Calculated properties

silicon (100)-(2×1) with a single hydrogen on each dimer atom, etch step (*O)(*Si)(*SiH)SiF + HF(g) → (*O)(*SiH)SiF2 + *SiH (HF breaking the Si-Si back bond; O inserted in one of its back bonds), lateral cell area of 1.18 nm²
functional: rev-vdW-DF2//r2SCAN+rVV10
remark: not checked against measurements
adsorption energy before reaction (negative if bound): -0.37 eV
reaction energy (from the separated reactants to the product): -1.37 eV

amorphous Si4O5N2, one HF molecule
functional: transition-state theory on r2SCAN+rVV10
remark: not checked against measurements; a learned potential made the glass; may hold only below about 10^3 Pa; for the intact gas, which may also react with the glass; uncertain by an order of magnitude or more; a real film may be far more permeable; in some cells the gas reacts beyond the saddle, or one of the path's saddles is unconfirmed, so the barrier may be too low, or the top is approximate, as no saddle converged
log10 of the permeability in mol/(m s Pa) (dilute gas, 25 °C, median over 5 cells): -23.5

gas-phase dissociative electron attachment e⁻ + Ge(OMe)3 → Ge(OMe)2 + OCH3⁻
functional: B2GP-PLYP-D3(BJ)//ωB97X-D3(BJ)
remark: not checked against measurements
thermochemical threshold energy at 0 K: 0.02 eV

amorphous Si3N4 with 4.3 NH2 and 4.3 NH per nm², MoCl5 adsorbed on a full inhibitor layer of methanesulfonic acid (bound by MeSO3H + NH2* → CH3SO3* + NH3; 3.4 per nm²), 1.16 nm² cell
functional: transition-state theory on r2SCAN+rVV10
remark: not checked against measurements; one patch of a glass that a learned potential made; the slab has a lower form; with estimated vibrations
log10 of the rate constant of molecular desorption in s⁻¹ (250 °C): 11.6

gaseous AlMe2(NH2), name: amidodimethylaluminium
functional: r2SCAN-D4//ωB97X-D3(BJ)
remark: this method's mean absolute error is over its lab check's limit
vertical ionization energy: 9.13 eV

Cl2 adsorbed on bare GaN(10-10), coverage 1.01 per nm², reacted: split into Cl (on N) and Cl (on Ga), 1 Cl-Cl bond opened
functional: r2SCAN+rVV10
remark: not checked against measurements; other products may be lower
reactive adsorption energy from the gas (negative if exothermic): -3.25 eV

monoclinic HfO2 (P21/c), Ba on Hf's site, charge -2, atom: Hf with 7 O at 2.01 to 2.36 Å, 3.4 Å from the defect
functional: PBEsol ΔSCF on r2SCAN geometries
remark: such values missed their lab check, which had only other elements; the frozen core may make Hf's shifts 10 to 20% too large
core-level Hf 4f binding-energy shift (relative to the perfect crystal): -0.62 eV

amorphous mixed oxide of indium, gallium and zinc in the atomic proportions 2:2:1, In atom (bonded to 5 O at 2.06 to 2.18 Å), pristine structure from quench run 1
functional: HSE06 on r2SCAN geometries
remark: such values missed their lab check, which had only other elements; a learned potential made the glass
quadrupole coupling C_Q of ¹¹⁵In: 169 MHz

alpha-quartz O2Si (P3221), phosphorus-phosphorus pair (PSi–PSi), charge +1, spin 1/2, about C1 symmetry, nucleus: O with 2 P at 1.50 to 1.93 Å, 1.93 Å from the atom with the most spin
functional: PBEsol on HSE06 geometries
remark: this charge is never the stable one
isotropic ¹⁷O hyperfine coupling a: -196 MHz
axial ¹⁷O hyperfine coupling b (A∥ = a + 2b): -23.7 MHz
quadrupole coupling eQVzz/h of ¹⁷O: -6.28 MHz
net spin on the atom (in its Voronoi cell): 0.168 electrons

initially bare MgO(100) with 5.7 O per nm² removed and 2 Br put in place of each, removal of one surface atom as MgBr2(g), lateral cell area of 1.41 nm²
functional: r2SCAN+rVV10
remark: not checked against measurements; a rebuilt layer, which a real surface needn't reach; an upper bound
removal energy (at the easiest site found, with any ligands taken from the surface): 2.50 eV

tetragonal (P42/nmc) ZrO2 with Er on 18.8% of the cation sites and compensating vacancies on 4.69% of the O sites, stress-free, one quasi-random Zr26Er6O61 cell
functional: PBEsol
remark: the same calculation in r2SCAN+rVV10 missed its lab check; the polar phase is strongly distorted; a more distorted form of the stress-free polar phase is lower; nearer to cubic than to tetragonal
energy relative to the polar Pca21 phase: -66.9 meV per formula unit

clean GaAs(110), C atom (bonded to 3 H and C) of intact adsorbed EtSH, adsorption density 0.74 nm⁻²
functional: r2SCAN ΔSCF on r2SCAN+rVV10 geometries
remark: not checked against measurements
core-level C 1s binding-energy shift (relative to C bonded to 3 H and C in gaseous EtSH): -0.54 eV
initial-state part of the C 1s shift (relative to C bonded to 3 H and C in gaseous EtSH): 0.93 eV
final-state (screening) part of the C 1s shift (relative to C bonded to 3 H and C in gaseous EtSH): -1.47 eV

InGaZnO4 (R3m) with Al on 25% of the Zn sites (3.1×10²¹ cm⁻³), crystal with Ga and Zn in separate layers, periodic array of neutral dopants, at the undoped r2SCAN lattice, no spin-orbit coupling
functional: r2SCAN
remark: the same calculation in HSE06 missed its lab check
optical effective mass along c (undoped host with as many electrons in rigid bands): 1.01 m_e
optical effective mass perpendicular to c (undoped host with as many electrons in rigid bands): 0.561 m_e

B2CNi2Y (I4/mmm), at the r2SCAN equilibrium geometry
functional: LAK
mean Fermi velocity: 4.47 ×10⁵ m/s

BHBr2_ads on molybdenum (111)
functional: rev-vdW-DF2
shortest bond from adsorbate Br to surface Mo: 2.61 Å
shortest bond from adsorbate B to surface Mo: 2.25 Å
shortest bond from adsorbate H to surface Mo: 2.04 Å
longest Br-B bond length within the adsorbate: 2.17 Å
B-H bond length within the adsorbate: 1.26 Å

HfO4Zr (Cmmm), silicon-on-zirconium substitution (SiZr)
functional: DD-RSH-CAM
remark: this charge state isn't settled
distance from the Si atom to its nearest neighbour, O (charge -1): 1.81 Å
displacement of the Si atom from the lattice site (charge -1): 0.05 Å
distance from the Si atom to its nearest neighbour, O (charge -2): 1.81 Å
displacement of the Si atom from the lattice site (charge -2): 0.48 Å